[binary-encounter-Bethe (BEB) theory on G0W0 levels//ωB97X-D3(BJ)] gaseous P(SH)3, name: tris(sulfanyl)phosphine (remark: not checked against measurements): kiz (Maxwellian, Te = 2 eV) = 7.4e-16 m³/s, kiz (Maxwellian, Te = 3 eV) = 5.3e-15 m³/s, kiz (Maxwellian, Te = 5 eV) = 3e-14 m³/s, kiz (Maxwellian, Te = 10 eV) = 1.4e-13 m³/s
[binary-encounter-Bethe (BEB) theory on G0W0 levels//ωB97X-D3(BJ)] gaseous BH3(NMe3), name: trihydrido(trimethylamine)boron (remark: not checked against measurements): kiz (Maxwellian, Te = 2 eV) = 2.8e-16 m³/s, kiz (Maxwellian, Te = 3 eV) = 2.5e-15 m³/s, kiz (Maxwellian, Te = 5 eV) = 1.8e-14 m³/s, kiz (Maxwellian, Te = 10 eV) = 9.8e-14 m³/s
[binary-encounter-Bethe (BEB) theory on G0W0 levels//ωB97X-D3(BJ)] gaseous Si2H4, name: disilene (remark: not checked against measurements): kiz (Maxwellian, Te = 2 eV) = 8.7e-16 m³/s, kiz (Maxwellian, Te = 3 eV) = 4.8e-15 m³/s, kiz (Maxwellian, Te = 5 eV) = 2.3e-14 m³/s, kiz (Maxwellian, Te = 10 eV) = 9.1e-14 m³/s
[binary-encounter-Bethe (BEB) theory on G0W0 levels//ωB97X-D3(BJ)] gaseous BMe2(CH2SiMe3), name: dimethyl(trimethylsilylmethyl)borane (remark: not checked against measurements): kiz (Maxwellian, Te = 2 eV) = 4.7e-16 m³/s, kiz (Maxwellian, Te = 3 eV) = 4.4e-15 m³/s, kiz (Maxwellian, Te = 5 eV) = 3.2e-14 m³/s, kiz (Maxwellian, Te = 10 eV) = 1.7e-13 m³/s
[binary-encounter-Bethe (BEB) theory on G0W0 levels//ωB97X-D3(BJ)] gaseous BO, name: boron monoxide (remark: not checked against measurements): kiz (Maxwellian, Te = 2 eV) = 2.3e-17 m³/s, kiz (Maxwellian, Te = 3 eV) = 3.1e-16 m³/s, kiz (Maxwellian, Te = 5 eV) = 2.9e-15 m³/s, kiz (Maxwellian, Te = 10 eV) = 1.8e-14 m³/s
[binary-encounter-Bethe (BEB) theory on G0W0 levels//ωB97X-D3(BJ)] gaseous Ta(SH)3, name: tris(sulfanyl)tantalum (remark: not checked against measurements; a ground state's spin is unsure): kiz (Maxwellian, Te = 2 eV) = 1.2e-15 m³/s, kiz (Maxwellian, Te = 3 eV) = 7.2e-15 m³/s, kiz (Maxwellian, Te = 5 eV) = 3.7e-14 m³/s, kiz (Maxwellian, Te = 10 eV) = 1.6e-13 m³/s
[binary-encounter-Bethe (BEB) theory on G0W0 levels//ωB97X-D3(BJ)] gaseous Ta(NtBu)H2, name: (tert-butylimido)dihydridotantalum (remark: not checked against measurements): kiz (Maxwellian, Te = 2 eV) = 9e-16 m³/s, kiz (Maxwellian, Te = 3 eV) = 6e-15 m³/s, kiz (Maxwellian, Te = 5 eV) = 3.4e-14 m³/s, kiz (Maxwellian, Te = 10 eV) = 1.6e-13 m³/s
[binary-encounter-Bethe (BEB) theory on G0W0 levels//ωB97X-D3(BJ)] gaseous SiH3I, name: iodosilane (remark: not checked against measurements): kiz (Maxwellian, Te = 2 eV) = 4.1e-16 m³/s, kiz (Maxwellian, Te = 3 eV) = 3.2e-15 m³/s, kiz (Maxwellian, Te = 5 eV) = 1.9e-14 m³/s, kiz (Maxwellian, Te = 10 eV) = 8.7e-14 m³/s
[binary-encounter-Bethe (BEB) theory on G0W0 levels//ωB97X-D3(BJ)] gaseous HfI(NMe2)3, name: tris(dimethylamido)iodohafnium (remark: not checked against measurements): kiz (Maxwellian, Te = 2 eV) = 1.7e-15 m³/s, kiz (Maxwellian, Te = 3 eV) = 1.1e-14 m³/s, kiz (Maxwellian, Te = 5 eV) = 6.2e-14 m³/s, kiz (Maxwellian, Te = 10 eV) = 2.8e-13 m³/s
[binary-encounter-Bethe (BEB) theory on G0W0 levels//ωB97X-D3(BJ)] gaseous VS, name: vanadium monosulfide (remark: not checked against measurements): kiz (Maxwellian, Te = 2 eV) = 1e-15 m³/s, kiz (Maxwellian, Te = 3 eV) = 5.5e-15 m³/s, kiz (Maxwellian, Te = 5 eV) = 2.5e-14 m³/s, kiz (Maxwellian, Te = 10 eV) = 9.3e-14 m³/s
[binary-encounter-Bethe (BEB) theory on Hartree-Fock orbitals with an ωB97M-V threshold] gaseous VO(OEt)3, name: triethoxooxovanadium (remark: not checked against measurements): kiz (Maxwellian, Te = 2 eV) = 2.4e-16 m³/s, kiz (Maxwellian, Te = 3 eV) = 2.5e-15 m³/s, kiz (Maxwellian, Te = 5 eV) = 2.1e-14 m³/s, kiz (Maxwellian, Te = 10 eV) = 1.3e-13 m³/s
[binary-encounter-Bethe (BEB) theory on G0W0 levels//ωB97X-D3(BJ)] gaseous B(SiH3)2, name: bis(silyl)boron (remark: not checked against measurements): kiz (Maxwellian, Te = 2 eV) = 5.2e-16 m³/s, kiz (Maxwellian, Te = 3 eV) = 3.6e-15 m³/s, kiz (Maxwellian, Te = 5 eV) = 2.1e-14 m³/s, kiz (Maxwellian, Te = 10 eV) = 9.8e-14 m³/s